DFT results

Compound	Space group	System	Theory	Minimum optical phonon frequency ω_min at the Γ point (imaginary modes negative) [cm-1]
NiAs-type palladium monotelluride	-	-	PET-OMat-S (machine-learned potential)	68.02
rhombohedral SnCdZn4O6	#146	-	CHGNet 0.3.0 (machine-learned potential)	64.37
orthorhombic Ag3Cu3Sn2	#38	-	PET-OMat-S (machine-learned potential)	48.11
tetragonal HfSnSi2O8	#119	-3.6% (001) biaxial strain	DFT (PBE)	103.4
tetragonal ordered GeS0.25Se0.75	#123	-	DFT (PBEsol)	-99.29
TiSiO4	P-3m1	-	rigid-ion Morse (force field)	-172.9
trigonal Al2InGa3N3Sb3	#157	-	MACE-MPA-0 (machine-learned potential)	-38.80
tetragonal ordered Cd0.5Zn0.5Te	#115	-2.4% (110) biaxial strain	PET-OMat-S (machine-learned potential)	41.71